First-principles data

ZrSi2C3 (space group Imm2) / HLE17 / directionally averaged hole effective mass (harmonic mean): 0.869 m_0
Ba2ZrPdO6 (space group Fm-3m) / BEEF-vdW / directionally averaged hole effective mass (harmonic mean): 2.806 m_0 / shear modulus (VRH average): 86.41 GPa / Hill-averaged Young's modulus: 214.9 GPa / elastic modulus C11: 270.6 GPa / elastic modulus C12: 74.30 GPa